CoPd3Si4 (P4mm) by PBE => mean density of states in a window of roughly ±0.2 eV centred on E_F 0.241 states/eV per atom
Ag3Cu3Al2 (R-3m) by r2SCAN (remark: doubtful: it includes the strain energy of another functional's geometry) => formation energy from the elements -0.02 eV/atom
monoclinic In8Te2Se5S (Pm) by MACE-MPA-0+D3(BJ) (machine-learned potential) => average volume per atom 31.2 Å³ per atom
hexagonal molybdenum mononitride (P6_3/mmc), +1% biaxial strain in the (0001) plane by rSCAN => DOS at the Fermi level 0.356 states/eV per atom
monoclinic Cu2Ni3Sn2 intermetallic (Cm), +2.4% biaxial strain in the (100) plane by PBE => longest Sn bond length in the first coordination shell 3.055 angstrom, ε_zz (z normal to the (100) plane) -4.470 %
cubic MgGdCo4 intermetallic (F-43m) by PET-OMat-S (machine-learned potential) (remark: not the ground state) => formation energy from the elements -0.09 eV/atom
MgSnZnO3 (P3m1) by PBEsol => hole eff. mass (directional harmonic avg.) 2.921 m_e
cubic CeOTe (F-43m) by MACE-MPA-0 (machine-learned potential) => average volume per atom 26.3 Å³ per atom
BaMgGe (F-43m) by vdW-DF-cx (remark: without LO-TO splitting) => ω_max(Γ) 190 cm^-1
orthorhombic Sc2In3AlN6 (scandium indium aluminum nitride) (Amm2), +1.5% uniaxial strain along [010] by PBEsol => calculated direct gap E_g,dir 1.577 eV
orthorhombic Ti2CN (Imm2) by PBE => formation energy from the elements -0.77 eV/atom
orthorhombic Ta2IrCo5 intermetallic (Amm2), -1.2% biaxial strain in the (010) plane by PBEsol => unit cell dimension a 4.114 angstrom, cell length b 5.273 angstrom, lattice parameter c 8.842 angstrom, volumetric mass density 14.70 g/cm^3, avg. NN distance r_NN 2.478 angstrom, minimum first-shell coordination distance d_min of Ta 2.496 angstrom
rhombohedral InAlO3 (indium aluminum oxide) (R3c) by PBE => incompressibility 165 GPa
wurtzite zinc monoxide, +3.6% shear strain between [0001] and [11-20] by PBE (remark: doubtful) => ε_∞ (isotropic average) 5.768, direction-averaged n(0) 2.402 [lab value: unstrained ZnO (wurtzite, P63mc): electronic permittivity = 3.75, refractive index = 2.008 (one of two listed values)]
GdB5C (P4mm), on the lattice of LaB5C by PBE => avg. NN distance r_NN 1.796 angstrom, avg. NN distance at the Gd site (24 neighbors) 3.011 angstrom
cubic arsenic (Pm-3m) by optB88-vdW => incompressibility 70 GPa [lab value: As (R-3m): bulk modulus = 59 GPa]
tetragonal carborundum (I-4m2), -2% biaxial strain in the (001) plane by PBEsol (remark: doubtful) => elastic strain energy 8.154 meV/atom
orthorhombic Sn2GeSiO8 (Cmm2) by PBEsol+D3(BJ) => CBM effective mass 0.23 m_e
PtS2, sheet by GFN1-xTB (tight binding) => in-plane ⟨Y_2D⟩ 50.75 N/m
rhombohedral lithium metathioborate (R3m), at 4 GPa by PBE => average volume per atom 14.5 Å³ per atom
monoclinic ZnCd2WN4 (zinc cadmium tungsten nitride) (Pc), -1.5% biaxial strain in the (001) plane by PBE => hole eff. mass (directional harmonic avg.) 1.347 m_e
monoclinic HfSiN2O (Cm), on the lattice of GeSiN2O by PBEsol => avg. NN distance r_NN 1.771 angstrom, avg. NN distance at the Hf site (4 neighbors) 2.006 angstrom
tetragonal ordered Hf0.5Zr0.5O2 (P-4m2) by GW (G0W0 from PBE) => calculated direct gap E_g,dir 5.956 eV
hexagonal ordered Hf0.25Zr0.75N (P-6m2) by PET-OMat-S (machine-learned potential) => frequency of the lowest Γ-point optical mode (negative values denote imaginary frequencies) 53.08 cm^-1